Relaxed structures from a DFT study of In on Ga's site at the perfect screw dislocation in GaP (F-43m)

They can include metastable forms and reference structures, such as a clean host or a free molecule. Learned potentials proposed many of the starting structures, and made any amorphous part.

The defect in the dipole's cell (Ga287InP288, charge -1, net moment 1 μB), relaxed in r2SCAN:
576
Lattice="20.4179 -18.8984 1.9269 19.8643 18.8984 -1.9277 0 0 15.4207" pbc="T T T"
Ga 28.947 9.846 -0.934
P 13.31 8.98 -0.712
P 26.703 9.112 -0.728
Ga 13.303 6.619 -0.647
Ga 15.533 9.783 -0.569
Ga 24.451 13.04 -0.567
P 17.795 5.885 -0.484
P 24.483 5.946 -0.544
Ga 20.016 6.695 -0.467
P 20.008 9.056 -0.505
Ga 22.233 9.866 -0.543
P 15.532 12.145 -0.532
P 22.224 12.227 -0.482
Ga 17.752 12.955 -0.448
Ga 17.822 3.526 -0.346
P 17.729 15.314 -0.304
Ga 19.941 16.135 -0.276
Ga 39.152 0.385 0.029
Ga 28.828 0.546 0.048
P 19.863 18.49 -0.022
Ga 5.529 0.457 0.099
P 24.703 -3.512 0.379
Ga 13.578 -2.843 0.368
P 5.47 2.81 0.372
Ga 34.587 3.471 0.41
Ga 26.928 -2.699 0.468
P 32.361 2.64 0.564
Ga 7.69 3.59 0.611
P 11.395 -3.727 0.683
P 7.69 5.953 0.71
P 29.222 -6.674 0.818
Ga 11.353 -6.045 0.751
Ga 30.08 6.696 0.867
P 30.085 9.057 0.946
Ga 9.931 6.673 1.024
P 9.938 9.04 0.95
P 9.091 -6.694 1.081
Ga 31.441 -5.904 1.16
Ga 27.826 3.701 1.229
P 27.821 6.027 1.155
Ga 12.179 9.78 1.167
Ga 25.59 9.894 1.243
P 31.418 -3.507 1.259
P 12.239 2.679 1.284
P 14.439 5.854 1.323
P 25.592 12.259 1.316
Ga 16.663 6.654 1.422
Ga 23.365 6.73 1.393
P 16.658 9.017 1.375
P 23.361 9.092 1.369
Ga 18.881 9.824 1.423
Ga 14.405 12.932 1.381
P 4.555 -3.496 1.527
Ga 33.665 -2.807 1.531
Ga 6.771 -2.658 1.457
P 10.295 -0.546 1.504
P 25.632 2.796 1.517
Ga 14.454 3.489 1.463
P 21.143 5.92 1.468
P 18.871 12.184 1.474
Ga 21.093 12.995 1.47
P 18.952 2.742 1.616
Ga 21.164 3.559 1.602
P 21.061 15.353 1.622
P 33.519 -0.456 1.834
Ga 12.442 0.35 1.826
Ga 25.571 0.42 1.823
P 16.838 -0.437 1.931
P 23.392 -0.382 1.901
Ga 2.187 0.422 1.935
Ga 19.033 0.387 1.888
Ga 35.768 0.358 1.934
P 6.66 -0.319 1.985
P 19.224 -16.157 2.204
Ga 21.44 -15.338 2.219
P 21.334 -3.55 2.203
Ga 16.889 -2.793 2.187
Ga 23.545 -2.729 2.243
P 14.681 -3.61 2.311
P 35.728 2.706 2.292
Ga 4.361 3.584 2.312
P 21.416 -12.978 2.352
Ga 16.94 -12.251 2.395
Ga 23.64 -12.173 2.425
P 16.934 -9.888 2.448
Ga 19.158 -9.08 2.399
P 19.148 -6.719 2.352
Ga 14.688 -5.965 2.442
Ga 21.367 -5.908 2.356
P 14.712 -13.058 2.491
P 23.636 -9.809 2.454
P 25.865 -6.637 2.515
P 28.134 -3.48 2.54
Ga 10.205 -2.787 2.525
Ga 25.862 -8.999 2.583
P 8.823 2.917 2.598
Ga 31.235 3.536 2.631
Ga 12.463 -9.105 2.654
P 12.467 -6.755 2.67
Ga 28.107 -5.859 2.692
In 28.935 0.527 2.74
P 31.237 5.897 2.725
Ga 8.71 0.593 2.835
Ga 28.951 9.869 2.925
P 11.078 5.877 3.014
P 32.601 -6.76 3.083
Ga 7.968 -5.848 3.07
P 28.977 3.004 3.12
Ga 11.082 3.504 3.11
Ga 26.709 6.749 3.144
P 13.301 9.015 3.144
P 26.712 9.109 3.144
P 7.988 -3.474 3.232
Ga 13.308 6.648 3.209
Ga 30.357 -2.829 3.282
P 24.485 5.951 3.315
P 20.008 9.052 3.349
Ga 15.53 9.797 3.285
Ga 22.232 9.861 3.312
P 15.524 12.16 3.321
Ga 24.452 13.034 3.284
P 34.812 -3.606 3.438
P 15.597 2.702 3.446
Ga 24.504 3.59 3.433
P 17.792 5.878 3.371
Ga 20.013 6.69 3.386
P 22.226 12.222 3.371
Ga 17.747 12.965 3.408
Ga 3.411 -2.722 3.513
P 22.289 2.778 3.548
Ga 17.813 3.516 3.509
Ga 37.027 -2.792 3.563
P 17.721 15.326 3.553
Ga 19.937 16.143 3.583
P 3.262 -0.377 3.837
P 20.144 -0.405 3.845
P 26.744 -0.372 3.765
P 36.964 -0.435 3.802
Ga 15.652 0.353 3.795
Ga 22.333 0.423 3.816
P 19.853 18.498 3.844
P 13.432 -0.462 3.861
Ga 32.609 0.349 3.925
Ga 5.447 0.422 3.92
Ga 39.17 0.386 3.854
P 22.561 -16.122 4.125
P 18.009 -3.58 4.131
Ga 20.217 -2.76 4.103
Ga 18.089 -15.382 4.161
P 24.677 -3.52 4.233
Ga 13.527 -2.81 4.214
P 5.49 2.797 4.224
P 18.066 -13.021 4.303
Ga 20.291 -12.211 4.289
P 20.281 -9.849 4.33
P 22.493 -6.683 4.309
Ga 18.031 -5.937 4.273
Ga 26.884 -2.691 4.305
P 30.517 -0.611 4.34
Ga 34.598 3.496 4.283
P 24.758 -12.953 4.359
Ga 15.82 -9.101 4.392
Ga 22.506 -9.044 4.367
P 15.814 -6.744 4.359
Ga 24.716 -5.878 4.4
Ga 13.603 -12.248 4.463
Ga 26.98 -12.158 4.532
P 13.597 -9.895 4.537
P 26.981 -9.802 4.536
P 11.29 -3.517 4.509
P 32.382 2.679 4.45
Ga 7.697 3.673 4.499
Ga 11.309 -5.897 4.592
P 7.683 6.006 4.577
P 29.231 -6.705 4.679
Ga 30.075 6.684 4.719
Ga 29.221 -9.066 4.756
P 9.943 9.042 4.811
P 30.08 9.049 4.797
P 9.086 -6.663 4.943
Ga 9.939 6.675 4.883
Ga 31.496 -6.078 5.018
P 27.837 5.948 5.04
P 31.547 -3.765 5.113
P 12.232 2.638 5.146
Ga 27.834 3.579 5.143
Ga 12.182 9.774 5.061
Ga 25.582 9.903 5.098
P 14.435 5.841 5.172
Ga 23.359 6.727 5.25
P 16.657 9.015 5.224
P 23.358 9.09 5.225
P 25.583 12.26 5.175
Ga 6.793 -2.69 5.296
Ga 14.442 3.47 5.319
P 21.137 5.92 5.323
Ga 16.658 6.65 5.275
Ga 18.881 9.824 5.275
P 18.876 12.187 5.324
Ga 14.408 12.922 5.253
Ga 21.1 13.001 5.322
P 4.565 -3.509 5.376
Ga 33.722 -2.847 5.391
Ga 8.735 0.499 5.384
P 25.615 2.806 5.373
P 18.945 2.741 5.469
Ga 21.158 3.56 5.454
P 21.077 15.361 5.472
P 33.806 -0.489 5.723
P 16.81 -0.44 5.744
Ga 19.003 0.384 5.721
Ga 25.676 0.456 5.659
P 6.595 -0.367 5.782
P 23.466 -0.367 5.769
Ga 12.328 0.296 5.799
Ga 2.202 0.418 5.82
Ga 35.95 0.365 5.8
Ga 16.869 -2.793 6.03
P 19.225 -16.159 6.054
Ga 21.442 -15.345 6.072
P 14.66 -3.607 6.142
P 21.341 -3.541 6.067
Ga 23.554 -2.717 6.107
P 35.762 2.706 6.143
P 21.418 -12.984 6.207
P 19.15 -6.711 6.212
Ga 21.371 -5.902 6.216
Ga 4.369 3.577 6.152
Ga 16.944 -12.239 6.255
Ga 23.642 -12.179 6.283
P 16.937 -9.878 6.308
P 23.632 -9.818 6.31
Ga 19.16 -9.072 6.258
Ga 14.678 -5.962 6.285
P 14.719 -13.039 6.357
Ga 25.861 -9.027 6.439
P 25.852 -6.665 6.365
P 28.088 -3.524 6.359
P 8.818 2.736 6.385
Ga 12.454 -9.098 6.482
P 12.45 -6.741 6.474
Ga 28.085 -5.886 6.536
Ga 31.185 3.5 6.504
Ga 10.216 -2.816 6.569
P 30.46 -0.601 6.61
P 31.207 5.87 6.584
P 10.325 -0.503 6.701
Ga 28.945 9.856 6.779
Ga 7.954 -5.845 6.941
Ga 30.341 -2.928 6.917
Ga 11.035 3.465 6.932
P 11.065 5.845 6.867
P 32.602 -6.768 7.006
P 28.965 2.76 7.033
Ga 26.698 6.762 6.975
P 13.312 8.971 7.001
P 26.704 9.112 6.989
P 7.966 -3.484 7.121
Ga 13.302 6.609 7.063
Ga 15.533 9.779 7.142
Ga 24.455 13.045 7.145
P 17.792 5.884 7.226
P 24.481 5.947 7.169
Ga 20.012 6.695 7.242
P 20.007 9.057 7.204
Ga 22.232 9.868 7.167
P 15.535 12.141 7.179
P 22.227 12.23 7.228
P 34.816 -3.617 7.327
P 15.602 2.701 7.306
Ga 24.495 3.586 7.303
Ga 17.754 12.954 7.263
Ga 37.026 -2.796 7.434
Ga 3.433 -2.713 7.365
P 22.277 2.777 7.402
Ga 17.81 3.523 7.364
P 17.736 15.314 7.407
Ga 19.948 16.136 7.433
Ga 32.515 0.311 7.563
Ga 22.314 0.42 7.647
P 13.586 -0.479 7.72
P 3.367 -0.364 7.698
P 20.111 -0.403 7.69
P 26.717 -0.376 7.66
P 36.977 -0.442 7.721
Ga 15.743 0.35 7.662
Ga 39.17 0.386 7.74
P 19.882 18.491 7.687
Ga 5.601 0.45 7.82
Ga 28.854 0.521 7.941
P 22.564 -16.122 7.983
Ga 18.107 -15.369 8.018
P 17.988 -3.575 7.983
Ga 20.199 -2.758 7.954
Ga 20.298 -12.206 8.143
Ga 18.017 -5.935 8.127
P 24.7 -3.515 8.089
Ga 13.551 -2.826 8.078
P 5.485 2.799 8.083
Ga 34.59 3.471 8.121
P 18.077 -13.013 8.158
P 24.765 -12.957 8.218
P 20.287 -9.846 8.184
Ga 15.804 -9.1 8.248
Ga 22.511 -9.04 8.223
P 15.795 -6.739 8.214
P 22.501 -6.68 8.165
Ga 26.924 -2.702 8.179
Ga 13.578 -12.25 8.32
Ga 24.725 -5.875 8.253
P 32.37 2.629 8.276
Ga 7.722 3.523 8.311
Ga 26.988 -12.158 8.417
P 13.572 -9.883 8.39
P 26.987 -9.799 8.405
P 11.367 -3.687 8.408
P 7.706 5.906 8.423
P 29.224 -6.685 8.53
Ga 11.347 -6.004 8.459
Ga 29.229 -9.056 8.615
Ga 30.078 6.689 8.575
Ga 9.936 6.656 8.733
P 9.94 9.027 8.662
P 30.082 9.052 8.655
P 9.091 -6.685 8.794
Ga 31.447 -5.926 8.877
Ga 27.832 3.672 8.942
P 27.824 6.004 8.873
Ga 12.18 9.77 8.882
P 31.432 -3.536 8.974
P 12.219 2.65 8.994
P 14.432 5.841 9.035
Ga 25.584 9.892 8.954
P 25.585 12.253 9.029
Ga 16.655 6.646 9.132
Ga 23.358 6.728 9.103
P 16.655 9.011 9.086
P 23.356 9.089 9.079
Ga 18.878 9.82 9.133
Ga 14.407 12.925 9.092
P 4.57 -3.491 9.242
Ga 33.674 -2.817 9.243
Ga 6.794 -2.647 9.184
P 25.627 2.797 9.224
Ga 14.43 3.471 9.171
P 21.136 5.918 9.178
P 18.87 12.182 9.185
Ga 21.092 12.994 9.18
P 18.939 2.739 9.327
Ga 21.152 3.557 9.311
P 21.061 15.352 9.334
P 10.249 -0.61 9.421
P 33.547 -0.465 9.547
Ga 25.586 0.425 9.534
P 16.805 -0.438 9.65
P 23.404 -0.379 9.617
Ga 12.372 0.305 9.553
Ga 2.212 0.419 9.638
Ga 19.006 0.384 9.602
Ga 35.787 0.357 9.643
P 6.707 -0.313 9.747
P 19.231 -16.156 9.914
Ga 21.448 -15.339 9.929
P 21.333 -3.548 9.912
Ga 16.874 -2.793 9.9
P 14.664 -3.603 10.023
Ga 23.545 -2.725 9.952
P 35.734 2.705 10.001
Ga 4.373 3.579 10.022
P 21.42 -12.978 10.062
Ga 16.938 -12.249 10.106
Ga 23.644 -12.176 10.135
Ga 19.156 -9.078 10.109
P 19.146 -6.717 10.06
Ga 21.366 -5.906 10.066
P 14.71 -13.058 10.2
P 16.931 -9.886 10.157
P 23.638 -9.811 10.164
P 25.866 -6.641 10.223
Ga 14.678 -5.958 10.155
P 28.13 -3.487 10.239
Ga 25.864 -9.005 10.294
Ga 10.208 -2.769 10.325
P 8.826 2.867 10.348
Ga 31.22 3.498 10.332
Ga 12.456 -9.099 10.363
P 12.456 -6.747 10.379
Ga 28.106 -5.864 10.399
P 31.221 5.868 10.433
Ga 28.884 0.564 10.549
Ga 28.948 9.855 10.634
Ga 8.772 0.553 10.739
P 11.078 5.864 10.73
P 32.604 -6.77 10.8
Ga 7.959 -5.856 10.786
P 28.966 2.886 10.825
Ga 11.073 3.487 10.818
Ga 26.704 6.746 10.846
Ga 13.305 6.64 10.921
P 13.3 9.009 10.859
P 26.708 9.103 10.851
P 7.982 -3.494 10.966
Ga 30.344 -2.814 10.956
P 24.48 5.95 11.023
Ga 15.529 9.792 10.997
Ga 22.227 9.857 11.022
P 15.523 12.155 11.034
Ga 24.444 13.03 10.993
Ga 24.496 3.59 11.138
P 17.785 5.873 11.082
Ga 20.006 6.686 11.097
P 20.003 9.048 11.059
P 22.22 12.218 11.082
Ga 17.745 12.961 11.119
P 34.816 -3.613 11.151
Ga 3.412 -2.723 11.221
P 15.581 2.692 11.159
Ga 17.8 3.51 11.221
Ga 37.029 -2.795 11.273
P 22.282 2.778 11.255
P 17.716 15.322 11.265
Ga 19.931 16.141 11.292
P 26.828 -0.324 11.449
P 20.137 -0.408 11.548
P 36.968 -0.437 11.513
Ga 15.623 0.344 11.529
Ga 22.324 0.422 11.518
P 13.392 -0.468 11.619
P 3.262 -0.378 11.555
Ga 5.448 0.421 11.639
Ga 32.597 0.354 11.607
Ga 39.173 0.386 11.559
P 19.838 18.496 11.554
P 22.572 -16.124 11.834
P 18.006 -3.583 11.838
Ga 20.215 -2.762 11.811
Ga 18.094 -15.381 11.869
P 24.696 -3.498 11.938
Ga 13.525 -2.812 11.942
P 30.459 -0.562 11.916
P 5.489 2.796 11.944
P 18.068 -13.019 12.011
Ga 20.293 -12.207 11.997
P 20.284 -9.845 12.037
P 22.501 -6.673 12.016
Ga 18.028 -5.941 11.982
Ga 26.908 -2.662 12.005
Ga 34.6 3.495 11.989
P 24.763 -12.957 12.069
Ga 15.813 -9.108 12.101
Ga 22.51 -9.037 12.074
P 15.81 -6.75 12.066
Ga 24.726 -5.862 12.105
Ga 13.591 -12.265 12.171
Ga 26.991 -12.175 12.235
P 13.59 -9.909 12.242
P 26.986 -9.813 12.243
P 32.383 2.679 12.157
Ga 7.695 3.674 12.217
Ga 11.309 -5.924 12.324
P 11.297 -3.554 12.265
P 7.682 6.006 12.293
P 29.23 -6.704 12.386
Ga 30.073 6.676 12.424
Ga 29.222 -9.067 12.463
P 9.941 9.046 12.52
P 30.08 9.039 12.505
Ga 9.938 6.679 12.59
P 9.081 -6.681 12.654
Ga 31.49 -6.059 12.72
P 27.836 5.943 12.735
P 31.534 -3.739 12.803
Ga 27.829 3.578 12.82
Ga 12.178 9.785 12.767
Ga 25.576 9.897 12.803
P 12.216 2.625 12.881
P 14.43 5.833 12.887
P 16.654 9.01 12.936
P 23.354 9.085 12.934
P 25.574 12.252 12.883
Ga 6.781 -2.704 13.003
Ga 14.437 3.459 13.036
P 21.135 5.919 13.032
Ga 16.654 6.644 12.987
Ga 23.357 6.723 12.959
Ga 18.879 9.82 12.987
P 18.872 12.183 13.035
Ga 14.404 12.926 12.961
Ga 21.095 12.996 13.032
P 4.553 -3.513 13.091
Ga 33.717 -2.846 13.095
P 25.611 2.81 13.076
P 18.945 2.739 13.177
Ga 21.158 3.56 13.163
P 21.065 15.357 13.183
Ga 8.677 0.545 13.288
Ga 25.678 0.46 13.339
P 33.781 -0.488 13.418
Ga 19.01 0.383 13.428
P 6.548 -0.381 13.531
P 16.821 -0.446 13.452
P 23.47 -0.366 13.459
Ga 2.18 0.421 13.524
Ga 35.933 0.362 13.502
Ga 12.341 0.304 13.601
Ga 16.88 -2.799 13.742
P 19.228 -16.159 13.762
Ga 21.445 -15.343 13.777
P 21.347 -3.54 13.773
Ga 23.559 -2.714 13.812
P 21.419 -12.982 13.914
P 19.153 -6.712 13.919
Ga 21.375 -5.901 13.923
P 14.674 -3.619 13.853
P 35.758 2.704 13.852
Ga 4.359 3.587 13.862
Ga 16.944 -12.241 13.963
Ga 23.643 -12.176 13.988
P 16.937 -9.88 14.016
P 23.633 -9.814 14.016
Ga 19.162 -9.073 13.966
Ga 14.683 -5.975 13.998
P 14.718 -13.042 14.065
Ga 25.861 -9.022 14.139
P 25.854 -6.659 14.07
P 28.088 -3.516 14.064
P 8.807 2.784 14.146
Ga 12.458 -9.12 14.194
P 12.46 -6.768 14.191
Ga 28.086 -5.88 14.242
P 30.439 -0.574 14.206
Ga 31.188 3.51 14.206
Ga 10.199 -2.895 14.298
P 31.207 5.876 14.293
Ga 7.946 -5.872 14.646
Ga 30.331 -2.895 14.605
P 10.28 -0.566 14.62
P 11.064 5.862 14.58
P 32.595 -6.753 14.71
P 28.953 2.803 14.723
Ga 11.037 3.492 14.658
Ga 26.696 6.764 14.674
P 7.947 -3.512 14.83
P 34.807 -3.613 15.036
P 15.613 2.704 15.018
Ga 24.499 3.584 15.014
Ga 37.018 -2.796 15.144
Ga 3.416 -2.715 15.074
P 22.281 2.778 15.109
P 26.692 -0.374 15.348
Ga 32.487 0.327 15.255
Ga 22.323 0.421 15.346
P 13.633 -0.49 15.445
P 3.318 -0.365 15.411
P 20.124 -0.404 15.391
P 36.957 -0.442 15.429
Ga 15.784 0.36 15.37
P 22.557 -16.12 15.692
Ga 18.105 -15.371 15.725
P 17.999 -3.58 15.692
Ga 20.208 -2.759 15.662
Ga 18.025 -5.939 15.837
P 18.076 -13.014 15.866
P 24.76 -12.949 15.926
Ga 20.298 -12.206 15.85
P 20.287 -9.846 15.893
Ga 22.512 -9.039 15.931
P 15.804 -6.746 15.923
P 22.502 -6.678 15.874
Ga 13.582 -12.255 16.031
Ga 15.808 -9.106 15.958
Ga 24.728 -5.873 15.962
Ga 26.977 -12.136 16.119
P 13.578 -9.892 16.102
P 26.983 -9.782 16.11
Ga 29.228 -9.046 16.323
